| Formula | Space group | System | measured | Theory | Remark | CBM effective mass [m0] |
|---|---|---|---|---|---|---|
| cubic CaHfO3 | - | under an applied pressure of 6 GPa | - | DFT-LDA | - | 0.46 |
| rhombohedral GeSb2Te4 | R3m | - | - | rev-vdW-DF2 | doubtful: the gap is so narrow that the bands may be inverted | 0.12 |
| monoclinic Ga2AlBN4 | Cm | under an applied pressure of 6 GPa | - | rVV10 | - | 0.29 |
| orthorhombic ordered W0.5Mo0.5O3 | Amm2 | [010]–[001] shear strain: +3.38% | - | GGA-PBE | doubtful | 0.44 |
| orthorhombic Na3AlGeSe | Ima2 | - | - | GGA-PBEsol | - | 0.12 |
| defect chalcopyrite ZnGa2S4 | I-4 | -1% biaxial strain in the (001) plane | - | SCAN | - | 0.24 |
| K2SeBr6 | Fm-3m | - | - | GLLB-SC | - | 0.37 |
| tetragonal NaAgCl2 | P4/mmm | - | - | GGA-PBE | - | 0.31 |
| monoclinic KCuH2O2 | C2 | - | - | PBE+U+D3(BJ) | - | 0.79 |
| Mg2ScGa3O8 | Cm | -0.75% biaxial strain in the (001) plane | - | GGA-PBE | - | 0.30 |
| W3S5Se | - | free-standing 2D crystal, uniaxial strain εxx = +1.5%, x ∥ shortest lattice vector | - | GFN1-xTB (tight binding) | - | 0.39 |
| monoclinic YLuTa2O8 | C2 | +2.4% (001) biaxial strain, out-of-plane dimension fixed | - | r²SCAN | - | 1.54 |
| Ga2Al2Sb3As | Pm | - | - | PBE+D3 | doubtful: the gap is so narrow that the bands may be inverted | 0.03 |
| CdMg2ZnO4 | Pm | +3.38% shear strain between [010] and [001] | - | GGA-PBEsol | - | 0.24 |
| tetragonal ordered Ba0.5Sr0.5TiO3 | P4/mmm | - | - | GGA-PBE | - | 0.59 |
| trigonal PbCd5SeTe5 | P3m1 | - | - | GGA-PBE | - | 0.26 |
| rhombohedral MnS | R-3m | +3.6% equibiaxial strain in (0001) | - | DFT-LDA | - | 0.85 |
| trigonal MgCdZnO3 | P3m1 | -0.75% axial strain in the [1-100] direction | - | WC | - | 0.19 |
| α-Si3N4 | P31c | [0001]–[1-100] shear strain: +5.4% | Si3N4 (amorphous): electron mass 0.5 m_e (film, approximate value) | GFN1-xTB (tight binding) | - | 0.92 |
| monoclinic Rb12IClBr10 | C2/m | under an applied pressure of 1.5 GPa | - | AM05 | - | 0.32 |
| Al3P2As | P3m1 | - | - | GGA-PBEsol | - | 0.32 |
| monoclinic ordered Cd0.5Hg0.5InAlO4 | Pm | - | - | SCAN | - | 0.22 |
| rhombohedral CdB2HfO6 | R-3 | - | - | optB88-vdW | - | 0.60 |
| Zr2TiGeO8 | Cm | +1% biaxial strain in the (100) plane | - | DFT-LDA | - | 1.61 |
| Pb2HfTiO6 | P4mm | - | - | r²SCAN | doubtful | 1.06 |
| rhombohedral Ca3SbPO8 | R3m | with the lattice vectors of Ca3AsPO8 | - | GGA-PBEsol | - | 0.46 |
| trigonal In2Ge2O5 | P-3m1 | - | - | rVV10 | - | 0.16 |
| rhombohedral ZnTe | R3m | - | ZnTe (cubic, F-43m): electron mass 0.122 m_e | GGA-PBEsol | - | 0.09 |
| CsHSO4 | P21/c | - | - | DFT-LDA | - | 0.51 |
| KLaSn2O6 | Amm2 | - | - | GGA-PBE | - | 0.19 |
| HfSSe | - | free-standing 2D crystal | - | GGA-PBE | doubtful: the result may have an error that comes from the set-up or the analysis | 0.63 |
| rutile (TiO2) | - | +3% equibiaxial strain in (001) | unstrained TiO2 (anatase, I41/amd): electron mass 1 m_e (single crystal) | GGA-PBEsol | doubtful | 0.81 |